Simulation summary

Calculations on chromium antimonate [#65] with HSE06 yield a largest spin moment on one atom of 2.867 μB.

Calculations on AlScLu2O6 [#12] (ε_[010] = +3%, uniaxial) with PBEsol yield a mean electron effective mass of 0.55 electron masses.

With r2SCAN, we obtain for Lu2YLa3O9 [#156] (remark: doubtful) a hole mass (harmonic mean over directions) of 3.885 m_e.

Calculations on Pd3TeSSe4 [#156] with HSE06+D3(BJ) yield a calculated band gap of 0.0 eV.

With PBEsol+DMFT, we obtain for Al3Cr4Ta [#123] a largest lasting moment of a d shell in the paramagnet of 2.857 μB and a largest instantaneous moment of a d shell of 3.251 μB.

With LDA, we obtain for SrRbSb [#194] a lowest optical phonon at the zone centre (negative if imaginary) of 66.76 cm⁻¹.

With PBEsol+SOC, we obtain for Nd2InGa [P4/mmm] (on the lattice of La2InGa) a largest spin moment on one atom of 3.173 μB and a largest orbital moment on one atom, in size of 1.893 μB.

Calculations on Pb3GeTeSSe2 [#12] with HSE06 yield a calculated band gap of 0.8 eV.

With EAM (force field), we obtain for CuAgCo5 [#107] an elastic constant C44 of 84.08 GPa, a Poisson's ratio (Hill average) of 0.346, a longitudinal speed of sound in a polycrystal of 4.845 km/s, a transverse speed of sound in a polycrystal of 2.349 km/s and an elastic Debye temperature of 341.3 K.

Calculations on MgMnCoPt [P-42m] (+1% biaxial strain in the (100) plane) with r2SCAN yield a volume of 14 Å³ per atom.

With r2SCAN, we obtain for Zn2SeO [#115] a volume of 16 Å³ per atom.

With r2SCAN, we obtain for YTeF [#194] (ε_[11-20] = +1.2%, uniaxial) an energy relative to the unstrained cell of 0.781 meV/atom and a uniaxial stress, positive in tension of 0.922 GPa.

Calculations on Nb7Ta2 [#12] with HSE06 yield a lowest optical phonon at the zone centre (negative if imaginary) of 69.85 cm⁻¹.

With r2SCAN, we obtain for Al3InNSb3 [#160] a formation energy of -0.1 eV per atom.

With r2SCAN, we obtain for AuCu4In [Cmmm] a density of 11.21 g/cm³, a mean distance to the nearest neighbour of 2.548 Å, a lattice constant a of 4.273 Å, a lattice constant b of 9.181 Å, a lattice constant c of 4.274 Å and a mean distance from the Cu site to its 12 nearest neighbours of 2.727 Å.

With PBEsol, we obtain for PtCs4O4 [#12] (biaxially strained by -3% in the (001) plane) a density of states within about 0.2 eV of the Fermi level of 1.142 states/eV per atom, an energy relative to the unstrained cell of 10.03 meV/atom and a mean in-plane stress, positive in tension of -2.380 GPa.

With optB88-vdW, we obtain for LaPtSnSi [Cmcm] a density of states within about 0.2 eV of the Fermi level of 0.335 states/eV per atom.

With r2SCAN, we obtain for body-centered cubic columbium (under +5.4% shear between [110] and [001]) a mean distance to the nearest neighbour of 2.789 Å, a shortest distance from Nb to its first shell of neighbours of 2.789 Å and a longest distance from Nb to its first shell of neighbours of 2.935 Å.

Calculations on GaHg2AgTe4 [#82] with r2SCAN yield a shear modulus (Hill average) of 15.45 GPa, a Young's modulus (Hill average) of 41.40 GPa, an elastic constant C11 of 55.72 GPa, an elastic constant C12 of 36.70 GPa, an elastic constant C13 of 36.97 GPa and an elastic constant C33 of 55.30 GPa.

Calculations on HgCdMgS3 [#20] with PBEsol+D3(BJ) yield a formation energy of -0.8 eV per atom.

With mBEEF, we obtain for L10-ordered AuFe a formation energy of 0.0 eV per atom.

Calculations on Mn3W4 [#166] (fixed W4Mo3 cell) with PBEsol yield a net magnetic moment of 0.6 μB per atom.

With MACE-MPA-0 (machine-learned potential), we obtain for CdPb3SSe3 [#8] a formation energy of -0.5 eV per atom.

With r2SCAN+SOC, we obtain for LaCuAuSn2 [I-4m2] a volume of 23 Å³ per atom.